compound & symmetry & system & functional & remark & result \\
\hline
capture of a free electron by vapor-phase H$_3$PO$_3$ with dissociation to HOPHO⁻ + OH & - & parent molecule: phosphonic acid & ωB97M-V//ωB97X-D3(BJ) & not checked against measurements & thermochemical threshold energy at 0 K 3.11 eV \\
corundum (Al$_2$O$_3$) & - & Al-site Cu, q = -2, Cu relaxed off-site, no electron–phonon scattering, defect density 1e20 cm⁻³ & r2SCAN + T-matrix and Boltzmann transport & this method missed its lab check on dopants that give free carriers; the defect's scattering is probably a little low; may not be converged in the phonon mesh & lattice thermal conductivity at 300 K (perpendicular to c) 28.0 W/(m K); lattice thermal conductivity at 300 K (along c) 29.2 W/(m K) \\
N_O defect in a-In-Ga-Zn-O with a cation ratio of In:Ga:Zn = 5:1:6 & - & O site with Ga, Zn and In neighbors at 1.83, 1.90 and 2.20 Å in the pristine host, Fermi level at the CBM, relative to ½N$_2$ and ½O$_2$ & DD-PBE0 & a learned potential made the glass; not checked against measurements, and a related check on crystals missed; one site in one model & formation energy (charge +1) 4.72 eV; formation energy (charge -1) 4.09 eV \\
short-circuited capacitor of tetragonal P4mm KNbO$_3$(001) with Ni-terminated NiAl(001) electrodes & - & KO-terminated film of 17 cation planes, NiAl electrodes (CsCl structure) coherently strained to the film, sharp interfaces, monodomain & r2SCAN+rVV10 & not checked against measurements; a band edge is near the Fermi level in r2SCAN+rVV10, so carriers may spill into the film & out-of-plane polarization in the film's middle as a share of the bulk's 68 % \\
an interstitial O2 molecule in amorphous In-Ga-Zn oxide (In:Ga:Zn = 4:1:1) & - & at a site beside a void where it rests at charge 0 as a triplet O2 molecule, with O bonded to no metal, and O bonded to no metal & r²SCAN & a learned potential made the glass; not checked against measurements, and a related check on crystals missed; one site in one model & transition level below conduction band (0/-2) 0.52 eV; transition level below conduction band (0/-1) 0.44 eV; transition level below conduction band (-1/-2) 0.61 eV \\
added Ru atom in a-Nb$_2$O$_5$ & - & defect charge +3, energetically preferred site of each cell, arithmetic mean over cells & r²SCAN & a learned potential made the glass & Bader charge of Ru 1.60 e; net spin moment 1 μB \\
the gas-phase reaction Zr(MeCp)Me3 → Zr(MeCp)Me2 + Me & - & - & ωB97M(2)//PBE0-D3(BJ) & not checked against measurements & bond dissociation enthalpy at 298 K 304.8 kJ/mol \\
gaseous Ti(SH)2 & - & name: bis(sulfanyl)titanium & B2GP-PLYP-D3(BJ)//ωB97X-D3(BJ) & not checked against measurements; a ground state's spin is unsure; spin-contaminated; not a one-electron transition, so may not be a spectrum's first strong band & anion vertical detachment energy 1.24 eV \\
complexation equilibrium [Zn(H$_2$O)$_6$]²⁺ + Cl⁻ ⇌ [ZnCl(H$_2$O)$_5$]⁺ + H$_2$O in water & - & - & LC-ωPBE-D3(BJ)/SMD//B3LYP-D4 with no outer waters & the same calculation in ωB97M-V/SMD missed its lab check; the method's mean absolute error on like measurements is 8.8 log units & log10 of the binding constant at 25 °C 8.7 \\
Al$_2$O$_3$/Al$_{0.25}$Ga$_{0.75}$N(0001) & - & O atom (bonded to 3 Al at 1.77 to 2.01 Å; 4.5 Å from the defect's centre; 5.1 Å into the amorphous Al2O3 from the interface at the N face (000-1) of Al0.25Ga0.75N) at an O vacancy (charge +2; 3.2 Å into the amorphous Al2O3 from the interface at the N face (000-1) of Al0.25Ga0.75N) in a stack & PBEsol ΔSCF on HSE06 geometries & atoms' shifts narrowly missed their lab check; one small model of the interface; the glass has partly ordered; includes a wider rearrangement of the stack; atoms move off their sites & core-level O 1s binding-energy shift (relative to the same atom without the defect) 0.02 eV; initial-state part of the O 1s shift (relative to the same atom without the defect) 0.14 eV; final-state (screening) part of the O 1s shift (relative to the same atom without the defect) -0.12 eV \\
gaseous Ir(Me-amd)(cod) & - & name: (1,5-cyclooctadiene)(N,N'-dimethylacetamidinato)iridium & r2SCAN-D4//ωB97X-D3(BJ) & not checked against measurements; more diffuse functions might bind the anion more; the ion is at best metastable & anion vertical detachment energy 0.37 eV \\
beta-Si$_3$N$_4$ & P6$_3$/m & pair made of the N vacancy and N-site C, charge -1, spin 1/2, on the N site with 3 Si at a mean 1.73 Å and the N site with 3 Si at a mean 1.74 Å, about Cs symmetry, nucleus: Si with 2 N at 1.77 Å and 1 C at 1.78 Å, 3.0 Å from the atom with the most spin & r2SCAN on HSE06 geometries & the isotropic part lacks core polarization & isotropic ²⁹Si hyperfine coupling a -267 MHz; axial ²⁹Si hyperfine coupling b (A∥ = a + 2b) -14.2 MHz \\
wurtzite AlN with Mg on 4.17% of the cation sites and O on 4.17% of the anion sites & - & stress-free, one quasi-random Al46Mg2N46O2 cell & r²SCAN & not checked against measurements & lattice constant a 3.115 Å; lattice constant c 4.983 Å \\
hexagonal La$_2$O$_3$ & - & interstitial In, most stable configuration on the diffusion path & HSE06 & a rival form or path lies close; not checked against measurements & relaxation volume (charge +1, Fermi level at the valence band top) 26.2 Å³; relaxation volume (charge +1, Fermi level at the conduction band bottom) 27.0 Å³ \\
Si at the coincidence interface between Ru(0001) and β-Si$_3$N$_4$(0001) & - & areal solute density 1/1.58 nm⁻², commensurate 25:3 surface cells, θ = 30°, ε(Si$_3$N$_4$) = 2.6%, 2.6% & r²SCAN & this method missed its lab check; an idealized interface, with no sites tried inside the Si3N4; includes a transfer of charge that parted faces wouldn't have & Rice-Wang change in the work of separation per solute atom (negative if embrittling) (solute on the Si3N4 fracture surface) 1.62 eV; change in the work of separation per area (solute on the Si3N4 fracture surface) 0.16 J/m² \\
a-InGaZnO (In:Ga:Zn = 2:2:1) & - & O atom (bonded to 3 In; 3.07 Å from the defect) at interstitial H (charge -1; as a hydroxyl; nearest metals Ga at 2.7 Å, Zn at 2.7 Å, In at 2.9 Å, In at 2.9 Å and In at 3.1 Å) & r²SCAN & not checked against measurements; a learned potential made the glass; metals trap two of the electrons, and in HSE06 such forms are almost never as stable as charge +1; without the cell's charged background, about 0.2 eV higher per unit of positive charge; with the core hole its sign may differ & initial-state O 1s binding-energy shift (relative to its element's mean in the defect-free film) -0.47 eV; initial-state O 1s binding-energy shift (relative to the same atom without the defect) -0.15 eV \\
gas-phase ligand exchange Ti(CH3)2Cp2 + AlH3 → TiH(CH3)Cp2 + AlH2(CH3) & - & - & ωB97M-V//ωB97X-D3(BJ) & not checked against measurements & reaction enthalpy at 298 K -36.3 kJ/mol; Gibbs energy of reaction at 100 °C and 1 bar -52.6 kJ/mol; Gibbs energy of reaction at 200 °C and 1 bar -56.4 kJ/mol; Gibbs energy of reaction at 300 °C and 1 bar -60.1 kJ/mol; Gibbs energy of reaction at 400 °C and 1 bar -63.8 kJ/mol \\
amorphous In-Ga-O with In:Ga = 1:1 & - & H atom (of a hydroxyl; nearest O at 0.969 and 2.47 Å; its O has Ga at 1.92 Å (which has 5 O), In at 2.21 Å (6 O), In at 2.52 Å (6 O)) at interstitial H (charge +1; as a hydroxyl; nearest metals Ga at 2.4 Å, In at 2.6 Å, Ga at 2.9 Å, In at 3.0 Å and In at 3.2 Å) & r²SCAN & such values missed their lab check, which had only other elements; a learned potential made the glass & quadrupole coupling C_Q of ²H 0.290 MHz; field-gradient asymmetry η 0.05 \\
amorphous In-Zn-O with In:Zn = 1:5 & - & Zn atom (bonded to 4 O; 2.90 Å from the defect) at an O vacancy holding one H (charge +1; as H on metal; the missing O was bonded to 4 Zn; nearest metals Zn at 1.8 Å, Zn at 1.8 Å, Zn at 2.4 Å, Zn at 2.9 Å and Zn at 3.1 Å) & LAK on r2SCAN geometries & such values missed their lab check; a learned potential made the glass & quadrupole coupling C_Q of ⁶⁷Zn 16.4 MHz \\
Ti adatoms on the Al-terminated (110) surface of γ-TiAl & - & supercell area of 1.37 nm² & r2SCAN+rVV10//rev-vdW-DF2 & not checked against measurements; lies above a mixture of thinner and denser layers in rev-vdW-DF2; the energy of spin polarization is rev-vdW-DF2's; the program warned about an electronic state; the slab's lower magnetic state isn't used & mean formation energy per adsorbate (7.3 per nm², against Ti(s)) 0.32 eV; mean formation energy per adsorbate (8.8 per nm², against Ti(s)) 0.28 eV \\
rutile SnO$_2$ & - & interstitial Fe, defect charge +3, spin moment 5 μ$_B$, concentration 1·10²⁰ cm⁻³, RTA solution at T = 300 K, neglecting scattering by free electrons and holes & HSE06 (partly with r2SCAN force constants) + T-matrix and Boltzmann transport & the same calculation in r2SCAN missed its lab check on dopants that give free carriers; the defect's scattering is probably a little low; leaves out scattering by the defect's spin or reorientation & phonon frequency (below which 50% of the heat is carried) 2.2 THz; phonon mean free path (below which 50% of the heat is carried) 88 nm \\
bare Ru(0001) slab & - & tetrakis(tert-butoxo)hafnium adsorbed on a full inhibitor layer of butanal (bound by butanal → C4H7O* + ½ H2; 3.8 per nm²), less one molecule per cell,, surface cell area 1.57 nm² & transition-state theory on r2SCAN+rVV10 & not checked against measurements; the inhibitors move aside, over an unknown barrier; with estimated vibrations & Arrhenius activation energy of molecular desorption (250 °C) 1.15 eV; log10 of the prefactor of molecular desorption in s⁻¹ (250 °C) 20.8; log10 of the rate constant of molecular desorption in s⁻¹ (150 °C) 7.1; log10 of the rate constant of molecular desorption in s⁻¹ (250 °C) 9.7; log10 of the rate constant of molecular desorption in s⁻¹ (350 °C) 11.5 \\
an isolated pair of neutral Y and In atoms & - & lowest electronic state found, relative to the separate atoms & scalar-relativistic LDA & not checked against measurements & interaction energy (1.3 Å apart) 65.83 eV; interaction energy (1.4 Å apart) 44.72 eV; interaction energy (1.5 Å apart) 30.35 eV; interaction energy (1.6 Å apart) 20.52 eV; interaction energy (1.8 Å apart) 9.119 eV; interaction energy (2 Å apart) 3.465 eV \\
wurtzite GaN & P6$_3$mc & Ga-site Ir, N↑ − N↓ equivalent to 2 μB at q = 0 and 3 μB at q = -1 & HSE06 & such energies were too low in their lab check & vertical photoionization energy (electron release from charge -1) 1.30 eV; vertical emission energy if radiative (hole capture at charge -1) 1.91 eV \\